Calculated properties

Sc2Se2Te (Cm) / r2SCAN+rVV10 / atomic volume 25.8 Å³/atom
TiP2O6F2 (P-3) / vdW-DF3-opt2 / atomic volume 13.0 Å³/atom
Hg2Zn8S2Te7Se (C2) / DFT-r2SCAN / atomic volume 27.3 Å³/atom
MgCd3S2Se2 (Cm) / DFT-r2SCAN / atomic volume 26.4 Å³/atom